Calculations on the reaction O-[C3H9Si]* + CoCp2 → O-Co(C5H5)* + [C3H9Si]C5H5 (CoCp2 = bis(cyclopentadienyl)cobalt) at a full inhibitor layer of (dimethylamino)trimethylsilane (bound by SiMe3(NMe2) + H* → SiC3H9* + C2H7N; 2.8 per nm²), less one molecule per cell, on amorphous SiO2 with 4.1 OH/nm² (surface cell area 1.45 nm²) with optB88-vdW//r2SCAN+rVV10 (remark: not checked against measurements; a structure isn't fully relaxed; from a constrained structure, not a true saddle; one patch of a glass that a learned potential made; the slab has a lower form) yield a transition-state energy (relative to the separated reactants) of 2.25 eV and an activation barrier (from the adsorbed state) of 3.19 eV. Calculations on the reaction [C4H10O3Si]H* + Ru(EtCp)2 → [C4H10O3Si]Ru(EtCp)* + EtCpH (Ru(EtCp)2 = bis(ethylcyclopentadienyl)ruthenium) at a full inhibitor layer of butyltrihydroxysilane (bound by Si(nBu)(OH)3 + NH2* → SiC4H11O3* + NH3; 3.4 per nm²), less one molecule per cell, on amorphous Si3N4 with 4.3 NH2 and 4.3 NH per 100 Å² of surface (surface cell area 1.16 nm²) with rev-vdW-DF2//r2SCAN+rVV10 (remark: not checked against measurements; its edge-sharing tetrahedra may be unusually reactive; one patch of a glass that a learned potential made; the reference layer relaxed to a lower form; the slab has a lower form) yield a transition-state energy (relative to the separated reactants) of 1.05 eV, an activation barrier (from the adsorbed state) of 2.24 eV, a reaction energy (from the separated reactants to the adsorbed products) of 0.06 eV and a reaction energy (from the separated reactants to the separated products) of 1.89 eV. Calculations on the reaction MoF6 → MoF5* + F* on a-Al2O3 with 7.2 F/nm² (surface cell area 1.11 nm²) with r2SCAN+rVV10 (remark: this method missed its lab check on barriers; one patch of a glass that a learned potential made; the slab has a lower form) yield a transition-state energy (relative to the separated reactants) of -2.06 eV. Calculations on the reaction HfCp(OMe)3 → C8H13HfO3* + H* (by C-H scission; HfCp(OMe)3 = (cyclopentadienyl)trimethoxohafnium) at a full inhibitor layer of acetylacetone (enol) (bound by Hacac → C5H7O2* + ½ H2; 2.7 per nm²), less one molecule per cell, on clean (110) facet of W (surface cell area 1.48 nm²) with rev-vdW-DF2//r2SCAN+rVV10 (remark: not checked against measurements; from a constrained structure, not a true saddle) yield a transition-state energy (relative to the separated reactants) of -0.80 eV, an activation barrier (from the adsorbed state) of 1.08 eV and a shift of the transition-state energy by the inhibitor (inhibited less uninhibited surface, each at its best site) of 1.87 eV. With optB88-vdW//r2SCAN+rVV10, we obtain for the reaction Ru(EtCp)2 → C14H17Ru* + H* (by C-H scission, on the surface's metal atoms; Ru(EtCp)2 = bis(ethylcyclopentadienyl)ruthenium) on TiN (100), bare (surface cell area 1.16 nm²) (remark: r2SCAN+rVV10 missed its lab check on barriers; crowded by its periodic images) a transition-state energy (relative to the separated reactants) of 0.21 eV. Calculations on the reaction [C4H9S]* + Hf(MeCp)2Me2 → Me* + [C4H9S]Hf(MeCp)2Me (Hf(MeCp)2Me2 = dimethylbis(methylcyclopentadienyl)hafnium) at a full inhibitor layer of butanethiol (bound by BuSH + OH* → C4H9S* + H2O; 3.3 per nm²), less one molecule per cell, on amorphous HfO2 with 6.7 OH/nm² (surface cell area 1.19 nm²) with rev-vdW-DF2//r2SCAN+rVV10 (remark: not checked against measurements; one patch of a glass that a learned potential made) yield a transition-state energy (relative to the separated reactants) of 0.59 eV, an activation barrier (from the adsorbed state) of 1.41 eV, a reaction energy (from the separated reactants to the adsorbed products) of 0.59 eV and a reaction energy (from the separated reactants to the separated products) of 1.41 eV. Calculations on the reaction Hf(NMe2)4 → C8H23HfN4* + H* (by C-H scission; Hf(NMe2)4 = tetrakis(dimethylamido)hafnium) at a full inhibitor layer of butanal (bound by butanal → C4H7O* + ½ H2; 5.9 per nm²), less one molecule per cell, on clean (110) facet of Mo (surface cell area 1.54 nm²) with rev-vdW-DF2//r2SCAN+rVV10 (remark: not checked against measurements) yield a transition-state energy (relative to the separated reactants) of 1.64 eV, an activation barrier (from the adsorbed state) of 2.27 eV and a shift of the transition-state energy by the inhibitor (inhibited less uninhibited surface, each at its best site) of 4.46 eV. Calculations on the reaction Ru(EtCp)2 → C14H17Ru* + H* (by C-H scission; Ru(EtCp)2 = bis(ethylcyclopentadienyl)ruthenium) at a full inhibitor layer of hexanethiol (bound by HexSH → C6H13S* + ½ H2; 6.1 per nm²) on bare Cu(111) (1.48 nm² cell) with optB88-vdW//r2SCAN+rVV10 (remark: not checked against measurements; a surface atom is drawn up, over an unknown barrier; from a constrained structure, not a true saddle) yield a transition-state energy (relative to the separated reactants) of 5.18 eV, an activation barrier (from the adsorbed state) of 5.76 eV and a shift of the transition-state energy by the inhibitor (inhibited less uninhibited surface, each at its best site) of 5.01 eV. With r2SCAN+rVV10, we obtain for the reaction SiH(NMe2)3 → Si(NMe2)3* + H* (SiH(NMe2)3 = tris(dimethylamino)silane) at a full inhibitor layer of aniline (bound by aniline → C6H6N* + ½ H2; 1.9 per nm²) on bare Ru(0001) (1.57 nm² cell) (remark: not checked against measurements; from a constrained structure, not a true saddle) a transition-state energy (relative to the separated reactants) of -0.79 eV and an activation barrier (from the adsorbed state) of 0.19 eV. With rev-vdW-DF2 on r2SCAN+rVV10 geometries, we obtain for the reaction Zn-O + H2O → Zn-OH + H-O of one molecule with one Zn-O bond in amorphous Zn2SiO4 (at one 1.96 Å bond picked as typical, with the attacked Zn bonded to 4 O, and the leaving O to 1 Si and 2 Zn at angles of 113° and 121° to the bond) (remark: barely checked against measurements; a learned potential made the glass; other bonds change too; probably about 0.2 eV too low, to judge by coupled cluster on molecules; the search is unsure in glasses with a metal) a transition-state energy (relative to the free gas and the empty glass) of 1.07 eV and an activation barrier (from the molecule's lowest state beside the bond) of 1.14 eV. With rev-vdW-DF2 on r2SCAN+rVV10 geometries, we obtain for the reaction Si-F + HF → Si-F + HF of one molecule with one Si-F bond in fluorinated silica glass (SiOF) at 7 at.% F (simulated as Si36F8O68) (one representative bond, length 1.59 Å, reacting Si center with 1 F and 3 O neighbors, departing F with 1 Si) (remark: barely checked against measurements; the glass is a bond-switching model; probably about 0.2 eV too low, to judge by coupled cluster on molecules) a transition-state energy (relative to the free gas and the empty glass) of 1.12 eV and an activation barrier (from the molecule's lowest state beside the bond) of 1.56 eV. With rev-vdW-DF2 on r2SCAN+rVV10 geometries, we obtain for the reaction Si-C + HF → Si-F + H-C of one molecule with one Si-C bond in amorphous SiCN:H with a hydrogen content of 39 at.% (simulation cell Si36N22C28H54) (for one 1.89 Å bond chosen to give a low-energy product, with 1 H, 1 N and 2 C around the Si under attack and 1 H plus 3 Si around the leaving C, at 90°, 110° and 146° to the bond) (remark: barely checked against measurements; the glass is a bond-switching model; probably about 0.2 eV too low, to judge by coupled cluster on molecules) a transition-state energy (relative to the free gas and the empty glass) of 0.59 eV and an activation barrier (from the molecule's lowest state beside the bond) of 0.91 eV.